Computed values

crystal  symmetry  case  theory  average DOS within approximately ±0.4 eV of the Fermi level [states/eV per atom]
TaSn2S4Se2  P1, #1  point defect Vac_Se[0] (next to 1 Sn and 2 Ta), 36-atom cell  DFT-r2SCAN  0.242